compound & system & functional & remark & result \\
\hline
pristine (-111) facet of m-ZrO2 & F atom (bonded to Cl, and to Zr of the surface; one of 2 alike) of intact adsorbed ClF3, adsorbate coverage of 0.75 per nm² & r2SCAN ΔSCF on r2SCAN+rVV10 geometries & not checked against measurements; at best metastable, as a reacted form is lower & initial-state part of the F 1s shift (relative to F bonded to Cl in gaseous ClF3, F-Cl 1.71 Å) -0.26 eV \\
clean (0001) surface of hexagonal La2O3 & F atom (bonded to 4 La of the surface) of reacted MoF6 (split into F5MoO (with O from the slab, on La) and F (on La)), adsorbate coverage of 0.83 per nm² & r2SCAN ΔSCF on r2SCAN+rVV10 geometries & not checked against measurements; other products may be lower & initial-state contribution to the F 1s core-level shift relative to F bonded to Mo in gas-phase MoF6 -2.75 eV \\
bare β-Si3N4(0001) & F atom (bonded to N; one of 3 alike) of intact adsorbed NF3, coverage 0.67 per nm² & r2SCAN ΔSCF on r2SCAN+rVV10 geometries & not checked against measurements; the surface is metastable, as it has a lower form; at best metastable, as a reacted form is lower & initial-state contribution to the F 1s core-level shift relative to F bonded to N in gas-phase NF3 1.58 eV \\